Computed values

[r2SCAN] InAlP2 (P-4m2) with 3.12% S substitution for P (6.8×10²⁰ cm⁻³), long-range-ordered alloy, regularly spaced neutral dopants, constrained to the pristine r2SCAN cell, no SO coupling (remark: the same calculation in HSE06 missed its lab check): calculated Eg(charged) − Eg(neutral) for the undoped host with as many extra electrons in jellium = -0.010 eV
[r2SCAN+rVV10] (10-10) face of AlN whose topmost Al atoms each carry one NH2 and whose topmost N atoms each carry one H, band of the rock of NH2 bonded to Al (mixed with the Al-N stretch of NH2 bonded to Al; 2 modes per cell) at the reacting site after the step N-H* + MoO2Cl2 → N-MoO2Cl* + HCl, 0.9 nm² surface cell (remark: the product may have lower forms): ω_harm (intensity-weighted mean) = 756 cm^-1, harmonic frequency with H replaced by D = 585 cm^-1
[harmonic transition-state theory on optB88-vdW//rev-vdW-DF2] dissociation of adsorbed CH3CH(CH3)OH into adsorbed CH3CH(CH2)OH and H on C6H6-precovered Mo(110) (1.7 C6H6 per nm²), supercell area of 1.75 nm² (remark: the same calculation in rev-vdW-DF2 missed its lab check on clean surfaces' barriers; may be too fast, as any rise to the separated fragments isn't counted): log10(kf/s⁻¹) at 200 °C = 3.3, log10(kf/s⁻¹) at 300 °C = 4.8, log10(kf/s⁻¹) at 400 °C = 6.0
[HSE06 (relaxed in HSE06)] one F atom replacing one O atom in amorphous Ga-Zn oxide (Ga:Zn atomic ratio 2:1), on a threefold-coordinated O site with Ga (1.82, 1.84 Å) and Zn (1.95 Å) neighbors in the pristine host (remark: a learned potential made the glass; not checked against measurements; one site in one model; a lower form exists; includes a lasting rearrangement of the glass): Fermi level, counted upwards from the conduction band minimum, at which the ion takes two electrons and parts into a neutral O vacancy and a distant ion (charge +1) = -0.25 eV
[DD-r2SCAN] diamond cubic Si (Fd-3m), Al on Si's site next to Te on Si's site, in its lowest form at each charge: lowest eigenvalue of the elastic dipole tensor in charge state 0 (positive for lattice expansion) = 6.2 eV, intermediate principal elastic dipole component, charge 0 (sign convention: positive = expansive) = 11.9 eV, highest principal component of the elastic dipole tensor, P_max (charge state 0, positive for expansion of the host) = 11.9 eV
[HSE06 ΔSCF on r2SCAN+rVV10 geometries] adsorbate-free β-Ga2O3(010), surface Ga atom (bonded to 4 O, and to Cl of the adsorbate; 0.3 Å below the adsorbate-free surface's top heavy atom) beside intact adsorbed MoO2Cl2, θ = 0.73 nm⁻² (remark: its lab check passed, but had no case like this; the surface is metastable, as it has a lower form; its calibration, in a metal, may not carry over; at best metastable, as a reacted form is lower): Ga 2p3/2 core ionization energy (relative to the vacuum level of the surface with no adsorbate, calibrated using one experimental peak) = 1123.20 eV
[LAK on r2SCAN geometries] amorphous Ga-Zn mixed oxide with a molar Ga-to-Zn ratio of 1:2, O atom (bonded to 4 Zn; 2.75 Å from the defect) at an O vacancy holding two H (charge +2; as one H on metal and a hydroxyl; the missing O was bonded to 1 Ga and 3 Zn; nearest metals Ga at 1.7 Å, Zn at 2.3 Å, Zn at 2.8 Å, Zn at 3.0 Å and Zn at 3.4 Å) (remark: such values missed their lab check; a learned potential made the glass): nuclear quadrupole coupling constant C_Q of ¹⁷O = -1.65 MHz
[r2SCAN+rVV10] single Re atom adsorbed on monolayer WS2 (remark: this method missed its lab check on metal adatoms; one such structure, met by chance): adsorption energy referenced to the free atom, for the incorporated or reconstructed state = -3.011 eV
[HSE06 on r2SCAN geometries] GaP (F-43m), Si on P's site at the Ga core of the 90° Shockley partial, Burgers vector 1/6⟨112⟩, line along ⟨110⟩, glide plane (111), core structure: glide set, with the double-period reconstruction, one defect per 15.4 Å of line (remark: the same calculation in r2SCAN missed its lab check in Si; includes the potential of a charged line, which depends on the cell): segregation energy to the dislocation for charge state -1, sign chosen so that positive means attraction = 0.24 eV
[r2SCAN] normal Ge–Ge bond carrying 2 additional H atoms close to the interface of Ge(001) with nitrided GeO2, Ge side of interface 2, d = 1.1 Å (remark: one site in one model; the passivant doesn't stay bonded at the defect; its depth differs with its charge; not checked against measurements): total energy gain from adding 2 free H atoms, charge state +2 throughout = 5.47 eV
[r2SCAN] amorphous InGaZnO4 (cooled at 3 K/ps), Ga atom (bonded to 4 O; 3.69 Å from the defect) at an O vacancy holding one H (charge -1; as H on metal; the missing O was bonded to 1 In, 1 Ga and 1 Zn; nearest metals Zn at 1.7 Å, In at 2.0 Å, Ga at 2.6 Å, Ga at 3.4 Å and Ga at 3.6 Å) (remark: such values missed their lab check; a learned potential made the glass; metals trap two of the electrons, and in HSE06 such forms are almost never as stable as charge +1): nuclear quadrupole coupling constant C_Q of ⁷¹Ga = 14.4 MHz, ηQ = 0.71
[harmonic transition-state theory on optB88-vdW//rev-vdW-DF2] dissociation of adsorbed cyclo[CCH(O)CHCHCH] into cyclo[CCHCHCHCH]* and O* on Cu(111) (remark: the same calculation in rev-vdW-DF2 missed its lab check on barriers): log10(kf/s⁻¹) at 200 °C = 6.3, log10(kf/s⁻¹) at 300 °C = 7.5, log10(kf/s⁻¹) at 400 °C = 8.3, log10 of the reverse reaction rate per site in s⁻¹ at unit coverages and 300 °C = 5.6
[r2SCAN with half a core hole] amorphous In-Ga mixed oxide with a molar In-to-Ga ratio of 2:1, O atom (neighbours Ga at 1.89 Å (which has 4 O), Ga at 2.02 Å (5 O), In at 2.19 Å (7 O), In at 2.23 Å (6 O)), quenched, defect-free, sample ID 2, 1 eV broadening applied, energy calibrant: measured ZnO peak (remark: not checked against measurements; a learned potential made the glass): absolute height of the 1st of 4 peaks in the oxygen K-edge absorption spectrum = 0.98 Mb, O K-edge absorption cross section at the 2nd of 4 peaks = 0.94 Mb, σ_peak (O K-edge XAS, peak 3 of 4) = 1.15 Mb, σ_peak (O K-edge, peak 4 of 4) = 0.43 Mb
[HSE06 ΔSCF on r2SCAN+rVV10 geometries] hydroxylated m-HfO2(-111) slab with 2.3 singly coordinated and 2.3 bridge-bonded OH groups per nm² of surface, F atom (bonded to Ta, and to Hf of the surface; F-Ta 2.05 Å, F-surface Hf 2.13 Å) of intact adsorbed TaF5, θ = 0.76 nm⁻² (remark: its lab check passed, but had no case like this; partly dissociated, with a bond stretched by over 18%; a bond of the surface opens): F 1s core ionization energy (relative to the vacuum level of the surface with no adsorbate, calibrated using one experimental peak) = 690.80 eV
[rev-vdW-DF2] a 5-atom Sn cluster on bare Ge(100), with buckled dimers (p(2×2)), lowest form found, unreacted with the surface (remark: the same calculation in r2SCAN+rVV10 missed its lab check; the flat form isn't level): binding energy per atom relative to isolated adatoms (positive = bound) = 0.31 eV, binding energy of one atom to the rest of the adsorbed cluster, relative to an isolated adatom (positive if bound) = 0.22 eV, dissociation energy into adsorbed 3-atom and 2-atom clusters = 0.07 eV
[r2SCAN+rVV10//rev-vdW-DF2] loss of one H atom from adsorbed CHCHCCH(O)CH2CH2CC to the Rh(100) surface, leaving CHCHCCH(O)CH2CHCC* and H* (remark: the same calculation in rev-vdW-DF2 missed its lab check): reaction barrier measured from the adsorbed reactant = 1.20 eV